Computed values

LiMgRhH$_{6}$ (F-43m) by mBEEF → theoretical smallest direct gap 4.371 eV
AgSe2O5 (C2/c) by vdW-DF2 → formation energy per atom -0.73 eV per atom